Calculated properties

r²SCAN molecular dynamics gives one impact of a neutral 5 eV Cl atom on bare monoclinic HfO2(-111) (incident along the normal, aimed at a point 0.1 Å from the highest Hf atom, on a line that passes 1.69 Å from O at the top and 0.10 Å from Hf 0.9 Å below the top, slab at 0 K) (remark: not checked against measurements; one trajectory, not a mean) an exit energy of the reflected Cl of 1.32 eV, an energy ratio E<sub>1</sub>/E<sub>0</sub> of the scattered Cl projectile of 26.5 %, an outgoing angle of the reflected chlorine atom with respect to the surface normal of 14 ° and a deflection angle of the reflected Cl from its incoming direction of 166 °.
r²SCAN molecular dynamics gives one impact of a neutral 5 eV Cl atom on bare W(110) (incident along the normal, aimed at a point 0.1 Å from the highest W atom, on a line that passes 0.10 Å from W at the top and 1.48 Å from W 2.1 Å below the top, slab at 0 K) (remark: not checked against measurements; one trajectory, not a mean) an exit energy of the reflected Cl of 2.40 eV, an energy ratio E<sub>1</sub>/E<sub>0</sub> of the scattered Cl projectile of 48.0 %, an outgoing angle of the reflected chlorine atom with respect to the surface normal of 12 ° and a deflection angle of the reflected Cl from its incoming direction of 168 °.